Calculated properties

Sc$_4$HfCo$_5$ (P4/mmm, tetragonal) / r2SCAN / NN Hf–Co separation: 2.69 angstrom / NN Sc–Co separation: 2.70 angstrom
Heusler Pd$_2$ZrIn / r2SCAN / NN Pd–In separation: 2.85 angstrom / NN Pd–Zr separation: 2.85 angstrom